Computed values

We ran optB88-vdW on cubic Cr3Co (Pm-3n, No. 223) and found that its net spin moment is 0.33 Bohr magnetons per atom. We ran HISS on the (10-10) surface of hexagonal Mn3Cu4Ge2 (P-62m, No. 189) (12.0 Å thick layer) and found that its net spin moment is 1.39 Bohr magnetons per atom. We ran DFT-PBEsol on a film, in (100) orientation, of Mn2Pt5Zn (approximately 8 Å thick, {110} in cubic notation) and found that its net spin moment is 1.09 Bohr magnetons per atom. When tetragonal Fe4Pt4Ni (I4/mmm, No. 139) is calculated with DFT-r2SCAN, the net spin moment is 1.66 Bohr magnetons per atom. We ran DFT-r2SCAN on trigonal Sr3HfFe2O9 (P-3m1, No. 164) and found that its net spin moment is 0.53 Bohr magnetons per atom. We ran DFT-PBEsol on monoclinic Co6Pd2Ni (C2/m, No. 12) and found that its net spin moment is 1.27 Bohr magnetons per atom. We ran BLYP on tetragonal FeIr2Pt (I-4m2, No. 119) and found that its net spin moment is 0.79 Bohr magnetons per atom. We ran rMS-RPBEl on tetragonal NiBiO4 (I41md, No. 109) and found that its net spin moment is 0.17 Bohr magnetons per atom. We ran DFT-HSE06 on the (110) surface of NbFeIrAl (F-43m) (4.3 Å film) and found that its net spin moment is 0.31 Bohr magnetons per atom. When a film, in (001) orientation, of CmAs (film thickness ~12 Å) is calculated with DFT-r2SCAN, the net spin moment is 3.50 Bohr magnetons per atom. When the (001) surface of HoAu2 (I4/mmm) (4.5 Å film) is calculated with PBEsol+SOC, the net spin moment is 1.17 Bohr magnetons per atom. We ran DFT-PBEsol on a film, in (10-10) orientation, of WTi2O6 (ca. 13 Å thick, in the ordered crystal's own setting, outermost Ti sites occupied by Mo) and found that its net spin moment is 0.01 Bohr magnetons per atom. We ran rMS-RPBEl on a film, in (001) orientation, of CrAl12 (film thickness ~8 Å) and found that its net spin moment is 0.10 Bohr magnetons per atom. We ran OFR2 on a film, in (0001) orientation, of Li2NiO2 (roughly 10 Å in thickness, outermost Li sites occupied by Na) and found that its net spin moment is 0.36 Bohr magnetons per atom. We ran DFT-PBEsol on the (010) surface of WCo5Pt6 (Cmmm) (5.7 Å film) and found that its net spin moment is 0.79 Bohr magnetons per atom. We ran DFT-HSE06 on the (100) surface of MnCoNi2 (I4/mmm) (5.2 Å film) and found that its net spin moment is 1.91 Bohr magnetons per atom.